Simulation summary

- Pd8CuIn2, slab model of the (100) surface, about 13 Å thick (on the ordered crystal's own axes), with Ga for the outermost In: DFT-HSE06 (remark: doubtful: this k-mesh is coarse for a metal) vacuum work function 4.69 eV
- Sr4TaTi3O12 [Im-3m], neutral vacancy on the O sublattice (next to 1 Ta and 1 Ti), 40-atom cell, from the pure elements: DFT-r2SCAN formation enthalpy 6.68 eV
- Ga2SeS [R3m], sheet, 2 layers: r2SCAN+D3(BJ) ⟨dNN⟩ 2.393 angstrom, geometric thickness (center to center of the outermost atoms) 12.61 angstrom, average spacing between neighboring layers 7.946 angstrom
- BaMgAu2Ga [I-4m2]: DFT-HSE06 near-Fermi-level density of states (DOS, window half-width ≈ 0.4 eV) 0.447 states/eV per atom
- Ti3CrRu4 [P4/mmm], neutral Cr vacancy, 32-atom cell: DFT-r2SCAN near-Fermi-level density of states (DOS, window half-width ≈ 0.4 eV) 0.488 states/eV per atom, DOS spin polarization near EF 37.77 %, highest spin moment of any atom 2.427 Bohr magnetons
- InGaAl3As5 [Cm], (010) surface, 4.1 Å film: DFT-r2SCAN E_vac − E_CBM 3.56 eV
- Ti6Al2C, (111) film, about 14 Å thick (on the ordered crystal's own axes), with Ga for the outermost Al: DFT-PBEsol net spin moment 0.05 Bohr magnetons per atom
- Sr2PbGe2 [Cmmm]: MACE-MPA-0 (machine-learned potential) formation energy per atom -0.52 eV per atom
- SrIn2O4 [Fd-3m], S dopant on an O site, 1 in 16: DFT-r2SCAN calculated widest DOS gap near the Fermi level EF 2.027 eV, calculated energy gap between occupied and unoccupied states 2.027 eV [measured: undoped SrIn2O4 (tunnel structure, Pnma): band gap 3.6 eV]
- Nb3Mo5 [Im-3m]: PET-OMAD-S (machine-learned potential) bulk modulus B0 217 GPa
- Sb2S2Te [R3m], two-dimensional (2D) nanosheet, 1 layer: PBEsol+D3(BJ) CBM effective mass 0.13 mₑ
- Cs2HfF4Cl2 [C2/m], neutral Cl vacancy, 36-atom cell, from the pure elements: DFT-HSE06 formation enthalpy 4.45 eV
- HfZr2Se3Te3 [Cm], two-dimensional (2D) nanosheet, 2 layers: DFT (LDA) near-Fermi-level density of states (DOS, window half-width ≈ 0.2 eV) 0.218 states/eV per atom
- As2Te3, neutral vacancy on the As sublattice in a sheet, 35-atom cell: DFT-r2SCAN vacuum work function 5.14 eV
- Ba8Pt3Pd2 [C2/m]: r2SCAN+rVV10 near-Fermi-level density of states (DOS, window half-width ≈ 0.4 eV) 0.501 states/eV per atom
- Rh2Pd7 [P-31m], neutral vacancy on the Rh sublattice, 27-atom cell: HISS near-Fermi-level density of states (DOS, window half-width ≈ 0.4 eV) 0.917 states/eV per atom
- Y2ZrZn3 [P-3m1], neutral antisite Zr on the Zn sublattice (8-fold site), 36-atom cell: BEEF-vdW near-Fermi-level density of states (DOS, window half-width ≈ 0.4 eV) 0.932 states/eV per atom
- SrPtAs, (11-20) film, about 11 Å thick (on the ordered crystal's own axes): MS1 vacuum work function 3.68 eV
- Ni6In2SnSb [Pmm2], neutral vacancy on the Ni sublattice (next to 2 In, 6 Ni, 2 Sb and 1 Sn), 30-atom cell: DFT-r2SCAN mean outward NN displacement Δr around the defect -0.069 angstrom, largest displacement magnitude among host-lattice atoms 0.234 angstrom
- MnScBiFeO6 [R3]: DFT-r2SCAN highest spin moment of any atom 3.573 Bohr magnetons
- Ti2Sn3Se10 [P-1], Al substituting for Sn (site 2 of 2), 1 in 6: PET-OMat-S (machine-learned potential) (remark: doubtful: it includes the strain energy of another functional's geometry) substitutional energy -0.83 eV
- In2Te3 [P1], Zn dopant on an In site (4-fold site), 1 in 14: HSE06+D3(BJ) calculated widest DOS gap near the Fermi level EF 0.727 eV, calculated energy gap between occupied and unoccupied states 0.000 eV [measured: undoped In2Te3 (F-43m): band gap 1.0 eV (298 K)]
- Mg3Rh2Zn4 [C2/m]: DFT-r2SCAN formation energy per atom -0.35 eV per atom
- RbAgH2Br4 [I222], (010) surface, 8.1 Å film: TASK E_vac − E_CBM 1.25 eV
- Sr2PtAl [R3m], (11-20) slab, 6.5 Å film: DFT-r2SCAN ⟨dNN⟩ 2.794 angstrom, slab thickness between the outermost nuclei 4.473 angstrom, minimum distance between any two atoms 2.373 angstrom
- Ru2NiCu5 [P3m1]: vdW-DF2 (remark: doubtful: it includes the strain energy of another functional's geometry) formation energy per atom 0.26 eV per atom
- Li3LaAt6 [C2], neutral vacancy on the At sublattice (site 3 of 3), 30-atom cell, from the pure elements: r2SCAN+D4 (remark: doubtful: it includes the strain energy of another functional's geometry) formation enthalpy 3.58 eV
- CoPtZn2 [Fm-3m], (110) slab, 4.2 Å film: DFT-HSE06 net spin moment 0.50 Bohr magnetons per atom
- BaGe3 [I4/mmm], Ca substituting for Ba (12-fold site), 1 in 8: r2SCAN+SOC (remark: doubtful: it includes the strain energy of another functional's geometry) substitutional energy 0.48 eV
- Sr2Pt3Sn [R-3m], neutral vacancy on the Sr sublattice, 24-atom cell: DFT (LDA) near-Fermi-level density of states (DOS, window half-width ≈ 0.4 eV) 0.447 states/eV per atom
- Au3In3BiSb2 [P3m1]: DFT-r2SCAN (remark: doubtful) near-Fermi-level density of states (DOS, window half-width ≈ 0.4 eV) 0.408 states/eV per atom
- Hf2BTe [R-3m], neutral vacancy on the B sublattice, 28-atom cell: DFT-r2SCAN near-Fermi-level density of states (DOS, window half-width ≈ 0.4 eV) 0.379 states/eV per atom